Computed values

| crystal | symmetry | theory | result |
|---|---|---|---|
| AlSeCl | P3m1 | r2SCAN+D3(BJ) | largest normal-mode wavenumber at the simulation cell's Brillouin-zone center 572.8 cm^-1 |
| InCr2B | P6_3/mmc, no. 194 | mBEEF | net magnetization 0.73 Bohr magnetons per atom |